DFT results

Formula  Space group  Case  Method  Remark  Result
a-InGaZnO4 slab with 6.9 surface OH per nm²  -  reaction O-H* + HfCl4 → O-HfCl3* + HCl at a full inhibitor layer of aniline (bound by aniline + OH* → C6H6N* + H2O; 4.3 per nm²), 1.16 nm² cell, gas at 10 Pa  transition-state theory on optB88-vdW//r²SCAN+rVV10  not checked against measurements; from a constrained structure, not a true saddle; one patch of a glass that a learned potential made; the slab has a lower form; the top may be a constrained point on the way into the layer; with estimated vibrations  log10[k(250 °C)/s⁻¹] for the adsorbed precursor state reacting -3.1
Lu1 Pd2 Si1  Pnma  r2SCAN structure, axes c < b < a  PBEsol + Boltzmann transport with a constant mean free path  the same calculation in r2SCAN missed its lab check; so anisotropic that a polycrystal's value can lie far from the mean  ordinary low-field Hall coefficient RH for B ∥ a at 295 K (negative for electrons) -3.52 ×10⁻¹⁰ m³/C; normal Hall coefficient at 295 K (low field along b, negative for n-type conduction) -4.81 ×10⁻¹⁰ m³/C; low-field ordinary Hall coefficient RH at 295 K for B ∥ c -6.44 ×10⁻¹⁰ m³/C; direction-averaged ordinary low-field Hall coefficient RH at 295 K (negative for electrons) -4.92 ×10⁻¹⁰ m³/C
aqueous cleavage of the Si-H bond of Si(SiH3)3-H (a cluster model of silicon) by water (helped by ethylenediamine)  -  3 further explicit waters, etchant at 1 mol/L, associative path  r²SCAN-D4/SMD//B3LYP-D4  this method missed its lab check; the change with temperature is unreliable  log10(k_Eyring/s⁻¹) per bond at 80 °C with 1 mol/L etchant 0.0
gas-phase ion-pair formation e⁻ + SnCl4(NMe3) → SnCl3(NMe3)⁺ + Cl⁻ + e⁻  -  -  PBE0-D3(BJ)//ωB97X-D3(BJ)  not checked against measurements  thermochemical threshold at 0 K 6.31 eV
self-diffusion of aluminum along the Σ5 (210)[001] symmetric tilt boundary in fcc aluminum  -  -  r2SCAN  this method missed its lab check; may depend on the cell's width  activation energy for Al self-interstitial migration along [1-20] 0.69 eV
ZrCl4 on the (100)-(2×1) face of diamond with one H per dimer atom  -  coverage 0.99 per nm², intact  r²SCAN+rVV10  -  adsorbate net charge from Bader analysis -0.01 e; vacuum-level change caused by the adsorbate 0.05 eV
Al1 Ni1  Pm-3m  free-standing (110) slab, 1.21 nm thick,, 6 atomic layers, with 8.6 N atoms/nm² adsorbed in an ordered layer on the top face, 300 K, current along [001]  RPBE on rescaled r²SCAN geometries  not checked against measurements  ballistic conductance per unit width G/W 12.2 G₀/nm; ballistic conductance per unit cross-sectional area 0.766 ×10¹⁵ S/m²; ratio of ballistic conductance per cross-sectional area to that of the bulk 0.794; σ/σ_bulk (same constant τ) 0.537; ballistic conductance normalized to the clean-film value in the same crystallographic direction 0.788
single H2O inserted into amorphous In-Ga-Zn oxide (5:1:6 cation ratio) as an intact molecule or an OH pair  -  at a site beside a void where it rests at charge 0 as two hydroxyls, with O bonded to Zn at 2.06 Å, In at 2.23 Å, In at 2.42 Å, and O bonded to Zn at 1.93 Å, Zn at 1.98 Å, Zn at 2.13 Å, Fermi level at the conduction band minimum, against water vapour  HSE06  a learned potential made the glass; not checked against measurements, and a related check on crystals missed; without dispersion; one site in one model  defect formation energy, q = 0 -1.49 eV
perovskite-phase SrTiO3 with Ba occupying 3 of the Sr sites in 4 formula units  -  lowest arrangement found, (001) film at +1% biaxial strain, space group Pmm2, pseudocubic axes a ≤ b, single domain at 0 K and fixed strain  PBEsol  the same calculation in r2SCAN+rVV10 missed its lab check; for one orientation of the dopants; the cell is polar, so this may be a frozen ferroelectric's response; omits the quantum motion that keeps real SrTiO3 non-polar  mean static relative permittivity 168; out-of-plane static κ 410; total (electronic + ionic) dielectric constant along a 46.7; static dielectric tensor component εbb 46.7; static dielectric constant along c 410
diamond-cubic Ge  Fd-3m  Hg on Ge's site, net spin 1 μB at charge -1 and 0 μB at charge -2  DD-r²SCAN  such values missed their lab check  vertical emission energy for radiative capture of an electron by the defect in charge state -1 0.34 eV; vertical photoionisation energy for electron release from charge state -2 0.42 eV; vertical emission energy for radiative capture of a hole by the defect in charge state -2 0.29 eV; vertical hole photoionization energy of the defect in charge state -1 0.37 eV
C adlayer on IrSi(011) with Si termination, indexed with b < a < c  -  1.57 nm² cell  optB88-vdW//rev-vdW-DF2  not checked against measurements; the surface itself rearranges; lies above a mixture of thinner and denser layers in rev-vdW-DF2  integral formation energy per adsorbate at 7.6 nm⁻², CH4(g)/H2(g) references 2.90 eV
amorphous ternary oxide containing indium and zinc in a mole ratio of 2 to 1  -  O atom (bonded to 2 In and 2 Zn at 1.97 to 2.30 Å), defect-free, quenched sample 1  LAK on r²SCAN geometries  such values missed their lab check; a learned potential made the glass  ¹⁷O QCC (C_Q) 3.17 MHz
the reaction H2* → 2 H* on Mo(110) precovered with 2.7 N(CH3)2 per nm²  -  1.12 nm² cell  RPBE//rev-vdW-DF2  an adsorbed state may be short-lived; the top lies below the separated reactants or products  Ea from the adsorbed reactant -0.04 eV
Ga dangling bond (two As and one O neighbours) near the interface of Al2O3 on Ga-terminated GaAs(001)  -  0.8 Å into the GaAs from interface 1, the upper cation-terminated (001) face of GaAs against Al2O3, total charge 0, reaction: Ga• + H2 → Ga-H + H  r²SCAN+rVV10  one path at one site in one model; the released atom ends up bonded, not free; the H2 is bound to the site; not checked against measurements  barrier for the forward reaction 0.67 eV; Ea,rev 0.78 eV; reaction energy -0.12 eV
gas-phase dissociative ionization e⁻ + RhMe2 → RhMe + CH3⁺ + 2 e⁻  -  -  B2GP-PLYP-D3(BJ)//ωB97X-D3(BJ)  not checked against measurements; a ground state's spin is unsure  thermochemical threshold at 0 K 12.16 eV
beta-Si3N4  -  vacancy-Ti pair (VN–TiSi), charge -2, spin 1/2, on the N site with 3 Si at a mean 1.74 Å, about Cs symmetry, nucleus: Si with 4 N at 1.68 to 1.75 Å, 3.29 Å from the atom with the most spin  r²SCAN on HSE06 geometries  the isotropic part lacks core polarization  A_iso(²⁹Si) -30.9 MHz; anisotropic HF interaction constant b for ²⁹Si (defined by A∥ = a + 2b) -1.65 MHz
the gas-phase reaction Ru(allyl)2(CO)2 + H2 → Ru(allyl)H(CO)2 + propene  -  -  CCSD(T)//PBE0-D3(BJ)  not checked against measurements; oxidative addition wasn't searched  enthalpy of activation, ΔH‡, at T = 298 K for a single step, with separated reactants as the zero of enthalpy 116.2 kJ/mol
slab model of the monoclinic HfO2 (101) surface (P21/c, free-standing, 8 cation layers)  -  with 2 H2O taken up on each face per 41 Å² cell  LDA on r²SCAN+rVV10 geometries  not checked against measurements; sensitive to the arrangement of H  magnitude of the vacuum-level step across the film 0.01 eV
organosilicate glass (SiCOH) with CH3/Si = 1/3 (Si30C10O55H30 model)  -  one N2 molecule, at one cell's bottleneck, centred 1.79 Å from the nearest atom of the undisturbed glass, closest contact N to H 2.48 Å, at the transition state  r²SCAN+rVV10  the glass is a bond-switching model; what the saddle joins is unconfirmed; the top is approximate, as no saddle converged  rigid-host harmonic ω_max of the guest 2490 1/cm; 2nd highest guest harmonic frequency in the frozen-host approximation 140 1/cm; 3rd highest guest harmonic frequency in the frozen-host approximation 110 1/cm; 4th highest harmonic frequency of the guest (host atoms fixed) 70 1/cm; 5th highest harmonic frequency of the guest (host atoms fixed) 70 1/cm
methyl-functionalized amorphous SiO2 representing SiOCH (Si-CH3 density 2.8 nm⁻², OH density 1.4 nm⁻²) after the surface reaction O-H* + MoCl5 → O-MoCl4* + HCl  -  reaction MoCl4* + H2 → MoHCl3* + HCl, 1.45 nm² cell  optB88-vdW//r²SCAN+rVV10  not checked against measurements; from a constrained structure, not a true saddle; one patch of a glass that a learned potential made; the reference surface relaxed to a lower form; the slab may have a lower form  energy barrier with respect to the adsorbed state 0.84 eV; transition-state energy relative to the separated reactants 0.79 eV
a free-standing (001) film of 12 cation layers cut from polar orthorhombic (Pca21) ZrO2  -  polar axis c, with 1 × (F⁻ added on the positive face and O replaced by F on the negative face) per 27 Å² cell  r²SCAN on r²SCAN+rVV10 geometries  not checked against measurements; rough, as the bare film leaves this phase  energy change relative to the clean slab per surface charge pair added, with HF uptake and H2O release (negative if favourable) -2.450 eV
elementary step CH3C* → CH3* + C* on the Si termination of C49-TiSi2(021) in the a < c < b cell setting  -  -  RPBE//rev-vdW-DF2  not checked against measurements  energy of reaction with all species adsorbed separately -0.23 eV
Si-terminated hexagonal MoSi2(10-11) with one Mo atom 2.4 Å below the surface replaced by Ga  -  -  rev-vdW-DF2  metastable, as a structure with a displaced host atom lies lower  signed vertical distance of Ga above the clean slab's top atoms -2.41 angstrom; distance of Ga from the ideal lattice position 0.26 angstrom; shortest d(Ga–Si) 2.56 angstrom; shortest d(Ga–Mo) 2.97 angstrom; Bader net atomic charge Q(Ga) 0.17 e; largest host-lattice atomic displacement u_max 0.40 angstrom
V_O near the orthorhombic Hf0.5Zr0.5O2(100)/amorphous SiO2 interface  -  1.8 Å into the orthorhombic Hf0.5Zr0.5O2 from interface 1, at a site bonded to 2 Hf + 1 Zr  TASK  one site in one model; shallow levels aren't counted; the defect moves or rebonds away from this site  stable charge state with the Fermi level at the VBM of orthorhombic Hf0.5Zr0.5O2 2 e; equilibrium defect charge state for EF at the orthorhombic Hf0.5Zr0.5O2 CBM -2 e
reaction 3 Ir(EtCp)(cod)(g) + 10 SiH3Cl(g) → Ir3Si5(s) + 3 cyclo[C(CHCH3)CHCHCHCH](g) + 3 CHCCCH(g) + 5 SiCl2(g) + 6 C2H2(g) + 51/2 H2(g)  -  cod: 1,5-cyclooctadiene  ωB97M(2) with measured sublimation enthalpies and rev-vdW-DF2's formation energy of the solid  the same calculation in ωB97M-V missed its lab check  heat of reaction at 298 K (ΔH) 34.50 eV
cleavage of the Si-N bond in Si(OH)3-NHSiH3 (Si3N4 cluster model) by aqueous F⁻ in the presence of NH4⁺  -  3 further explicit waters, etchant at 1 mol/L, its parts already together, associative path  LC-ωPBE-D3(BJ)/SMD//B3LYP-D4  this method missed its lab check; in ωB97M-V/SMD it lies below a neighboring minimum, so is no barrier from that side  TS3 free energy vs. free reactants (H transfer with Si-N bond rupture, 25 °C) 25.0 kJ/mol
amorphous ternary oxide containing gallium and zinc in a mole ratio of 1 to 5  -  O atom (bonded to 1 Ga and 2 Zn; 3.16 Å from the defect) at an O vacancy holding one H (charge -1; as H on metal; the missing O was bonded to 4 Zn; nearest metals Zn at 1.8 Å, Zn at 1.8 Å, Zn at 2.2 Å, Zn at 2.7 Å and Zn at 3.3 Å)  r2SCAN  such values missed their lab check; a learned potential made the glass; metals trap two of the electrons, and in HSE06 such forms are almost never as stable as charge +1  ¹⁷O QCC (C_Q) 5.03 MHz; EFG tensor asymmetry 0.41
elementary step HF(ads) + O(ads) → OH(ads) + F(ads) on Co(0001)  -  -  r²SCAN+rVV10//rev-vdW-DF2  not checked against measurements  energy of reaction with all species adsorbed separately -1.21 eV
Mo(110) (bare) versus β-phase Si3N4(0001) terminated by OH at 6.0 per nm² and NH at 6.0 per nm²  -  initial uptake of Mo(C6H6)2 with no inhibitor, precursor at 10 Pa  transition-state theory on rev-vdW-DF2//r²SCAN+rVV10 (no better than guessing on published processes)  this method missed its lab check on sticking probabilities; first steps on ideal surfaces, not a film's selectivity; the limits are for a further step that takes 1 s or no time; the slab has a lower form; this approach missed its lab check on selectivity; uptake on Mo(110) may be too high; uptake on hydroxylated Si3N4 may be too low  lower limit of log10(uptake rate on Mo(110) / uptake rate on hydroxylated Si3N4) at 150 °C 15.5; lower limit of log10(uptake rate on Mo(110) / uptake rate on hydroxylated Si3N4) at 250 °C 13.3; lower limit of log10(uptake rate on Mo(110) / uptake rate on hydroxylated Si3N4) at 350 °C 11.8; upper bound on log₁₀(r_Mo(110)/r_Si3N4) for hydroxylated Si3N4 at 150 °C 17.8; upper bound on log₁₀(r_Mo(110)/r_Si3N4) for hydroxylated Si3N4 at 250 °C 17.8; upper bound on log₁₀(r_Mo(110)/r_Si3N4) for hydroxylated Si3N4 at 350 °C 17.7
180° domain wall on the (10-10) plane in wurtzite ZnO  -  the zigzag inversion boundary IDB*, at +5% biaxial strain across the polar axis  HSE06 on r²SCAN+rVV10 geometries  not checked against measurements  domain wall formation energy per unit area 104.9 mJ/m²; Peierls energy barrier for one-step translation of the whole domain wall 99.6 mJ/m²
w-AlN with 12.5% of the cation sites occupied by Mg and 12.5% by Zr (dopants filling adjacent c-planes in sequence)  -  stress-free, Al36Mg6Zr6N48 cell  r²SCAN+rVV10  -  mean Z*⊥(N), perpendicular to c -2.65 e; mean Z*∥(N), parallel to c -2.75 e
model 2 of the a-SiO2/a-InGaZnO4 interface with a nearby oxygen vacancy  -  6.4 Å into the amorphous InGaZnO4 from interface 2, at a site bonded to 2 Ga + 1 In + 1 Zn, Fermi level at the VBM of amorphous InGaZnO4, against O2 molecules  HISS  one site in one model; not checked against measurements  formation energy (q = 0) 4.79 eV